Simulation summary

LuInTa2O8 in Cm was studied in PBEsol (remark: without LO-TO splitting), where its highest Γ-point phonon frequency equals 881 cm⁻¹.
Within PBEsol, Hg2Zn3S2Te3 in No. 44 (uniaxially strained by -1% along [100]) (remark: without LO-TO splitting) is found to have a highest Γ-point phonon frequency of 270 cm⁻¹.
MnSi2 in No. 123 was studied in HSE06 (remark: without LO-TO splitting), where its highest Γ-point phonon frequency equals 539 cm⁻¹.
Cd3HgSTe3 in No. 156 was studied in SOGGA11 (remark: without LO-TO splitting), where its highest Γ-point phonon frequency equals 257 cm⁻¹.